{"formula": "HfGeS3Se", "sg": "P3m1", "xc": "PET-MAD-S 1.6+D3(BJ) (machine-learned potential)", "lowest optical phonon at the zone centre (negative if imaginary) [cm⁻¹]": 23.04}